Calculated properties

crystal	symmetry	system	theory	elastic Debye temperature [K]
AgAuAl2	Pm	periodic 1/1 multilayer	MACE-MPA-0 (machine-learned potential)	242.0
CoIr2PdSi4	Pm	-	SevenNet-l3i5 (machine-learned potential)	291.5
MoWB	P4/nbm	periodic 2/2 multilayer	DFT-PBEsol	502.5
Zr2Ir4SnSi	Amm2	periodic 1/1 multilayer	PET-OMAD-S (machine-learned potential)	251.0
TaRuCoPt	Pmmm	-	MACE-MPA-0 (machine-learned potential)	411.9
InAl2NAsP	Pm	periodic 1/1 multilayer	PET-MAD-S 1.6 (machine-learned potential)	409.3
LuScMn2Ru2Ge4	C222	-	MACE-MPA-0 (machine-learned potential)	308.9
FeCo2Ni2Pt	Amm2	periodic 1/1 multilayer	PET-OMat-S (machine-learned potential)	405.6
CrWB8	P2/m	periodic 1/1 multilayer	PET-OMat-S (machine-learned potential)	937.6
YInN	P3m1	periodic 2/2 multilayer	PET-OMat-S (machine-learned potential)	329.6
CVMo	P3m1	1 + 1 superlattice	PET-MAD-S 1.6 (machine-learned potential)	587.2
SrPtSi2Ge	I4mm	-	DFT-PBEsol	327.4
Ag2Cd2InGa	Pm	-	MACE-MPA-0 (machine-learned potential)	111.6
BaSr2Mg	P4mm	-	DFT-PBEsol	154.8
RuIrNi4Al2C	P4mm	1 + 1 superlattice	PET-OMat-S (machine-learned potential)	436.7
TaNbN2	Pbcm	periodic 2/2 multilayer	DFT-PBEsol	647.0